Task: estimate the SCAN result for tetragonal PdRh in P4/mmm (-1.2% uniaxial strain along [110]).
Answer: calculated energy gap 0.00 eV

Q: What does MACE-MPA-0 (machine-learned potential) give for orthorhombic AlTiBi₂O₆ in Amm2?
A: The E_f is -2.20 eV atom⁻¹.

Q: What does PBE+D3(BJ) give for hexagonal MoSeTe in P6̄m2 (-0.75% biaxial strain in the (0001) plane)?
A: The elastic strain energy is 1.600 meV atom⁻¹ and the average in-plane stress (tensile positive) is -1.468 GPa.

Q: What does DFT-PBEsol give for MgCdMnO3 in P3m1?
A: The net magnetization is 0.81 Bohr magnetons per atom.